Relaxed structures from a DFT study of one Sr atom on free-standing monolayer 1H-NbS2 with one S vacancy in the upper face

They can include metastable forms and reference structures, such as a clean host or a free molecule. Learned potentials proposed many of the starting structures, and made any amorphous part.

A slab (Nb16S31Sr), relaxed in rev-vdW-DF2:
48
Lattice="13.3287 0 0 -6.6643 11.543 0 0 0 17" pbc="T T F"
S -1.655 3.143 6.46
S 1.679 3.088 6.495
S -4.787 8.543 6.468
S 4.802 8.545 6.473
S 3.123 11.417 6.461
S -3.149 11.453 6.491
S 6.662 0.015 6.746
S 5.039 2.911 6.746
S 8.308 2.909 6.737
S 6.672 5.737 6.745
S 0.011 5.845 6.699
S 9.989 5.771 6.749
S -1.595 8.622 6.696
S 1.603 8.615 6.699
S 3.348 5.763 6.759
S 13.295 0 7.724
Nb 11.228 1.226 7.701
Nb 6.679 9.139 7.735
Nb 2.058 1.184 7.813
Nb 0.009 3.92 8.184
Nb -3.259 9.589 8.179
Nb 3.266 9.583 8.177
Nb 5.005 0.991 8.289
Nb 8.315 0.994 8.279
Nb 3.358 3.834 8.292
Nb 9.97 3.852 8.288
Nb -1.665 6.731 8.3
Nb 1.675 6.729 8.306
Nb 5.024 6.719 8.287
Nb 8.317 6.718 8.291
Nb 0.004 9.63 8.299
Nb 6.67 3.849 8.354
S 3.172 0.004 9.71
S 10.159 0.021 9.675
S 1.584 2.737 9.718
S 11.739 2.72 9.675
S 5.094 8.806 9.692
S 8.233 8.814 9.682
S 0.004 5.708 9.844
S -1.713 8.689 9.837
S 1.724 8.691 9.84
S 6.669 0.012 9.86
S 4.985 2.876 9.881
S 8.359 2.876 9.882
S -3.331 5.772 9.866
S 3.349 5.768 9.863
S 6.672 5.797 9.883
Sr 6.444 11.499 10.541

A slab (Nb16S31Sr), relaxed in rev-vdW-DF2:
48
Lattice="13.3287 0 0 -6.6643 11.543 0 0 0 17" pbc="T T F"
S 1.686 2.935 5.977
S 5.002 2.894 6.016
S 8.309 2.895 6.018
S 11.624 2.938 5.971
S -0.006 5.764 6.042
S 4.981 8.607 6.031
S 8.336 8.607 6.028
S -1.68 8.653 6.034
S 1.669 8.65 6.036
S -3.282 11.538 5.965
S 3.267 11.539 5.965
S 6.656 0.001 6.06
S 3.338 5.771 6.099
S 6.654 5.752 6.08
S 9.977 5.773 6.096
S 13.315 0.015 6.547
Nb 1.88 1.072 7.521
Nb 11.432 1.086 7.521
Nb 4.982 1.001 7.594
Nb 8.331 0.999 7.593
Nb -0.01 3.828 7.577
Nb 3.353 3.801 7.617
Nb 6.653 3.807 7.594
Nb 9.956 3.803 7.614
Nb -1.649 6.745 7.616
Nb 5.006 6.728 7.639
Nb 8.304 6.723 7.635
Nb 1.639 6.75 7.619
Nb 6.662 9.419 7.562
Nb -3.328 9.639 7.579
Nb -0.007 9.599 7.598
Nb 3.314 9.642 7.579
S 6.657 0 9.139
S 1.635 2.857 9.165
S 5.001 2.868 9.194
S 8.31 2.87 9.19
S 11.673 2.862 9.167
S -0.008 5.739 9.176
S 6.656 5.665 9.207
S 3.319 5.76 9.179
S 9.994 5.761 9.176
S -4.946 8.718 9.205
S -1.677 8.675 9.173
S 1.666 8.675 9.174
S 4.937 8.724 9.205
S -3.349 11.538 9.166
S 3.335 11.541 9.165
Sr 6.66 7.633 11.035

A slab (Nb16S31Sr), relaxed in rev-vdW-DF2:
48
Lattice="13.3287 0 0 -6.6643 11.543 0 0 0 17" pbc="T T F"
S 3.401 0.01 5.927
S 1.71 2.937 5.93
S 11.627 2.928 5.932
S 8.353 8.606 5.929
S 6.664 0.035 6.026
S 9.944 0.011 5.961
S 5.025 2.902 6
S 8.311 2.905 6
S 6.671 5.744 5.995
S -0.01 5.753 5.965
S 3.363 5.751 6.027
S 9.98 5.763 6.028
S 4.981 8.608 5.963
S -1.684 8.653 5.967
S 1.675 8.659 6.013
S 0.024 0.022 6.469
Nb 1.896 1.086 7.485
Nb 11.497 1.089 7.481
Nb 0.014 3.822 7.522
Nb -1.647 6.737 7.541
Nb 1.654 6.692 7.523
Nb 6.703 9.417 7.475
Nb -3.343 9.646 7.523
Nb -0.039 9.627 7.523
Nb 3.351 9.634 7.53
Nb 4.976 1.015 7.577
Nb 8.332 1.008 7.569
Nb 3.361 3.801 7.579
Nb 6.658 3.849 7.586
Nb 9.97 3.812 7.575
Nb 5.042 6.714 7.567
Nb 8.284 6.727 7.574
S 10.026 0.021 9.144
S -1.63 2.869 9.119
S 1.642 2.866 9.128
S 0 5.742 9.104
S -3.326 5.777 9.106
S 3.331 5.777 9.117
S 1.627 8.633 9.085
S -4.991 8.695 9.118
S -1.688 8.667 9.103
S 5.034 8.679 9.137
S -3.352 11.53 9.13
S 0.003 11.538 9.118
S 5.006 2.89 9.172
S 8.323 2.894 9.163
S 6.668 5.762 9.167
Sr 3.238 9.559 11.073

A slab (Nb16S31Sr), relaxed in rev-vdW-DF2:
48
Lattice="13.3287 0 0 -6.6643 11.543 0 0 0 17" pbc="T T F"
S 3.443 0.01 6.341
S 9.878 0.015 6.344
S -1.714 3.027 6.333
S 1.706 3.027 6.337
S -4.941 8.599 6.348
S 4.939 8.599 6.353
S 6.662 0.046 6.546
S 5.023 2.926 6.51
S 8.3 2.927 6.512
S -3.346 5.798 6.53
S 0.001 5.817 6.452
S 3.342 5.798 6.531
S 6.66 5.764 6.504
S -1.656 8.684 6.458
S 1.654 8.685 6.456
S 13.32 0.005 6.626
Nb 1.809 1.076 7.728
Nb 11.512 1.084 7.734
Nb 6.668 9.465 7.796
Nb -0.006 3.877 7.956
Nb -1.632 6.778 8.045
Nb 1.635 6.785 8.047
Nb -3.355 9.647 7.96
Nb 3.352 9.65 7.961
Nb 4.955 1.02 8.065
Nb 8.371 1.019 8.068
Nb 3.331 3.843 8.053
Nb 9.994 3.843 8.053
Nb 6.66 3.875 8.099
Nb 5.036 6.774 8.059
Nb 8.286 6.77 8.056
Nb 0.004 9.613 8.054
S 3.158 0.02 9.53
S 10.168 0.021 9.535
S -1.603 2.819 9.547
S 1.594 2.815 9.541
S -5.052 8.794 9.544
S 5.051 8.797 9.543
S 6.662 0.031 9.6
S 4.98 2.908 9.648
S 8.344 2.91 9.647
S 0 5.743 9.594
S -3.334 5.801 9.591
S 3.329 5.8 9.593
S 6.663 5.813 9.647
S -1.724 8.717 9.594
S 1.721 8.718 9.599
Sr -0.004 0.586 10.667

A slab (Nb16S31Sr), relaxed in rev-vdW-DF2:
48
Lattice="13.3287 0 0 -6.6643 11.543 0 0 0 17" pbc="T T F"
Sr -0.055 0.265 6.453
S 4.98 2.866 7.125
S 8.352 2.865 7.126
S 3.344 5.756 7.147
S 6.665 5.785 7.128
S 9.987 5.758 7.149
S -0.001 11.54 7.14
S -0.001 5.705 7.169
S -1.717 8.679 7.17
S 1.721 8.683 7.164
S 3.147 0.005 7.325
S 10.178 0.014 7.329
S 1.591 2.733 7.316
S 11.722 2.739 7.328
S 5.081 8.795 7.281
S 8.25 8.787 7.288
Nb 5.006 0.98 8.715
Nb 8.312 0.981 8.718
Nb 3.358 3.832 8.723
Nb 6.667 3.841 8.655
Nb 9.96 3.843 8.73
Nb -1.676 6.724 8.71
Nb 1.675 6.729 8.703
Nb 5.023 6.717 8.716
Nb 8.307 6.713 8.719
Nb 0.001 9.617 8.707
Nb -0.003 3.921 8.83
Nb -3.273 9.568 8.827
Nb 3.276 9.574 8.822
Nb 6.666 9.178 9.17
S -0.013 0.036 9.265
Nb 2.094 1.187 9.275
Nb 11.215 1.199 9.3
S 6.661 0.005 10.258
S 5.032 2.893 10.264
S 8.298 2.89 10.272
S 6.663 5.721 10.262
S 0.004 5.846 10.308
S 3.347 5.762 10.251
S 9.981 5.765 10.263
S -1.603 8.612 10.311
S 1.609 8.611 10.308
S -1.661 3.124 10.542
S 1.662 3.111 10.534
S -4.841 8.545 10.508
S 4.838 8.546 10.505
S -3.126 11.412 10.54
S 3.115 11.404 10.547

A slab (Nb16S31Sr), relaxed in rev-vdW-DF2:
48
Lattice="13.3287 0 0 -6.6643 11.543 0 0 0 17" pbc="T T F"
Sr 0 1.463 6.108
S 3.329 0.008 7.646
S 9.993 0.009 7.638
S 1.722 2.952 7.649
S 11.599 2.954 7.639
S 6.659 0.022 7.691
S 5.015 2.912 7.668
S 8.304 2.912 7.669
S 0.002 5.781 7.675
S 3.357 5.783 7.724
S 6.661 5.773 7.677
S 9.968 5.785 7.718
S 4.995 8.636 7.687
S 8.332 8.635 7.685
S -1.693 8.674 7.689
S 1.694 8.673 7.684
S 6.66 11.512 8.426
Nb 4.973 1.012 9.238
Nb 8.349 1.008 9.235
Nb -0.01 3.874 9.242
Nb 6.657 3.871 9.249
Nb 0.006 9.62 9.238
Nb 1.913 1.096 9.319
Nb 11.407 1.1 9.31
Nb 3.371 3.834 9.273
Nb 9.953 3.837 9.266
Nb -1.659 6.74 9.253
Nb 1.657 6.749 9.257
Nb 5.052 6.732 9.284
Nb 8.271 6.728 9.281
Nb 6.669 9.322 9.338
Nb -3.349 9.636 9.26
Nb 3.346 9.643 9.256
S 6.662 0.021 10.773
S -1.66 2.934 10.846
S 1.648 2.935 10.847
S 5.019 2.894 10.83
S 8.306 2.893 10.823
S -3.336 5.778 10.805
S 0 5.772 10.811
S 3.332 5.779 10.807
S -1.666 8.674 10.807
S 1.671 8.677 10.812
S 6.662 5.748 10.861
S -4.951 8.644 10.892
S 4.95 8.653 10.889
S -3.299 11.537 10.867
S 3.299 11.54 10.864

A slab (Nb16S31Sr), relaxed in rev-vdW-DF2:
48
Lattice="13.3287 0 0 -6.6643 11.543 0 0 0 17" pbc="T T F"
S 3.244 2.042 5.511
S -3.173 10.234 6.194
Nb 4.177 0.651 7.042
Sr 1.038 2.922 7.087
S 8.006 8.459 7.503
S -1.399 8.414 7.7
S 4.766 8.55 7.761
S 9.834 0.141 7.913
S 9.92 5.734 7.947
S 1.631 8.601 7.944
S 6.447 0.152 8.012
S 6.535 5.722 7.995
S -1.709 3.014 8.119
S 8.213 2.99 8.062
S -0.003 5.62 8.147
S 3.16 5.632 8.126
S 0.038 0.217 8.343
S 4.873 2.96 8.279
Nb -3.385 9.351 8.625
S 3.076 0.214 9.136
Nb 6.459 9.546 9.094
Nb 8.239 6.78 9.415
Nb -0.029 9.627 9.429
Nb 3.255 9.7 9.444
Nb 11.41 1.011 9.486
Nb -1.779 6.765 9.504
Nb 4.917 6.779 9.536
Nb 8.237 1.061 9.592
Nb 9.874 3.955 9.643
Nb 6.622 3.948 9.706
Nb 1.592 6.806 9.659
Nb 3.421 4.054 9.945
Nb 5.135 1.16 9.951
S 1.506 2.696 10.057
Nb -0.389 4.101 10.056
S -5.017 9.009 10.554
S -1.953 8.914 10.724
S 5.037 8.832 10.933
S 9.92 0.017 11.09
S 9.853 5.946 11.093
S 6.648 5.98 11.119
S 1.599 8.795 11.078
S 8.273 2.944 11.217
S 0.006 11.475 11.227
S 11.45 2.771 11.305
S 3.3 6 11.303
S -0.167 6.063 11.334
S 5.024 3.019 11.489

A slab (Nb16S31Sr), relaxed in rev-vdW-DF2:
48
Lattice="13.3287 0 0 -6.6643 11.543 0 0 0 17" pbc="T T F"
Sr 6.719 10.754 6.091
S -3.705 11.18 6.59
S 1.646 3.176 7.233
S 9.969 0.029 7.437
S 11.656 2.854 7.401
S 6.586 5.716 7.434
S 9.931 5.742 7.397
S -0.036 5.845 7.388
S 3.338 5.851 7.422
S 8.171 8.568 7.364
S -1.61 8.685 7.367
S 4.976 8.736 7.432
S 8.227 2.851 7.5
S 1.655 8.741 7.459
S 4.755 2.58 7.738
S 6.488 0.082 7.751
Nb 2.644 1.23 8.258
Nb -3.385 9.545 8.731
S 0.343 0.155 8.785
Nb -0.019 3.917 8.927
Nb -1.723 6.723 8.949
Nb 9.932 3.862 8.98
Nb 5.002 6.744 9.021
Nb 8.279 6.693 8.981
Nb 1.619 6.799 8.991
Nb 8.327 0.982 9.108
Nb 11.47 1.049 9.051
Nb 6.56 3.861 9.055
Nb 3.284 4.097 9.072
Nb 0.029 9.616 9.076
Nb 3.316 9.664 9.062
Nb 6.58 9.355 9.187
Nb 5.287 1.18 9.773
S -3.363 11.516 10.233
S 1.683 2.759 10.304
S -0.047 5.787 10.52
S 9.96 5.767 10.532
S -4.915 8.669 10.544
S -1.77 8.697 10.462
S -1.646 2.909 10.55
S 8.304 2.929 10.598
S 6.653 5.8 10.585
S 3.283 5.893 10.634
S 1.661 8.647 10.62
S 10.022 0.024 10.666
S 4.926 8.633 10.696
S 4.969 3.18 10.909
S 0.203 11.398 10.884

A slab (Nb16S31Sr), relaxed in rev-vdW-DF2:
48
Lattice="13.3287 0 0 -6.6643 11.543 0 0 0 17" pbc="T T F"
S 13.317 0.008 6.415
S -1.704 2.992 6.359
S 1.692 2.983 6.368
S -4.928 8.581 6.362
S 4.925 8.584 6.365
S -3.235 11.521 6.365
S 3.223 11.523 6.36
S 0 5.797 6.477
S -1.647 8.647 6.48
S 1.645 8.645 6.478
S 6.662 0.013 6.573
S 5.015 2.901 6.552
S 8.303 2.902 6.552
S 6.66 5.749 6.55
S 3.341 5.766 6.571
S 9.985 5.768 6.571
Nb 1.748 1.003 7.74
Nb 11.569 1.018 7.73
Nb 6.672 9.527 7.73
Nb -0.001 3.845 7.977
Nb -3.335 9.622 7.979
Nb 3.334 9.623 7.975
Nb 4.953 0.975 8.091
Nb 8.379 0.974 8.091
Nb 3.311 3.803 8.093
Nb 10.011 3.801 8.09
Nb 6.659 3.85 8.138
Nb -1.621 6.753 8.082
Nb 1.625 6.756 8.082
Nb 5.027 6.772 8.091
Nb 8.298 6.764 8.089
Nb 0.005 9.572 8.082
S -1.571 2.732 9.545
S 1.565 2.732 9.546
S -5.085 8.819 9.542
S 5.083 8.823 9.542
S -3.515 11.536 9.546
S 3.514 11.538 9.546
S 6.663 0.004 9.622
S 0 5.702 9.631
S 3.333 5.772 9.625
S 9.993 5.771 9.622
S -1.729 8.694 9.628
S 1.728 8.693 9.629
S 4.972 2.875 9.675
S 8.35 2.875 9.673
S 6.662 5.8 9.675
Sr 6.63 11.537 10.641
